With PBEsol, we obtain for substitutional copper on the germanium site in A15 Mo3Ge (1/8 substitution) (remark: doubtful) a substitution energy E_sub of 0.8 eV.

With PBEsol, we obtain for Ga substituting for Zn in Ba2PtCuZn6 (space group R-3m) (1 in 18) a substitution energy E_sub of -0.3 eV.

With PBEsol, we obtain for Nb substituting for Mo (site 2 of 2) in Mo2Ir5Pt (space group Amm2) (1 in 8) a substitution energy E_sub of -1.2 eV.

With HSE06, we obtain for Ni substituting for Ru in La4RuZn2 (space group C2/m) (1 in 4) (remark: doubtful: it includes the strain energy of another functional's geometry) a substitution energy E_sub of 0.7 eV.